[r2SCAN on HSE06 geometries] monoclinic HfO2 (P21/c, #14), Ni-on-Hf substitution, charge +2, spin 1, about C1 symmetry, nucleus: O with 3 Hf at 2.02 to 2.18 Å, 2.76 Å from the atom with the most spin (remark: a lower, rearranged state exists; the sign means little, as η is near 1): quadrupole coupling eQVzz/h of ¹⁷O = 1.26 MHz
[r2SCAN on HSE06 geometries] alpha-Al2O3, H in an interstitial position, charge 0, spin 1/2, about S6 symmetry, nucleus: O with 4 Al at 1.86 to 1.97 Å, 4.64 Å from the atom with the most spin, mean of 6 alike (remark: this charge is never the stable one): quadrupole coupling eQVzz/h of ¹⁷O = 2.23 MHz, net spin on the atom (in its Voronoi cell) = 0.002 electrons
[r2SCAN on HSE06 geometries] α-quartz SiO2 (P3221), As on Si's site next to interstitial F, charge -1, spin 1/2, about C1 symmetry, nucleus: O with 1 Si at 1.60 Å and 1 As at 1.84 Å, 1.84 Å from the atom with the most spin (remark: this charge is never the stable one): quadrupole coupling eQVzz/h of ¹⁷O = -5.60 MHz, net spin on the atom (in its Voronoi cell) = 0.133 electrons